Compound & System & Functional & Remark & Optical effective mass of the holes [m_e] & Unscreened plasma energy [eV] \\
\hline
Si3Ge (P-4m2) with Ga on 0.694% of the Si sites (2.5×10²⁰ cm⁻³) & ordered alloy, periodic array of neutral dopants, site beside 2 Si and 2 Ge, at the undoped r2SCAN lattice, site symmetry mm2, no spin-orbit coupling & TASK on r2SCAN geometries & the same calculation in HSE06 missed its lab check; another form is close in energy, and other methods may prefer it & 0.291 & 1.09 \\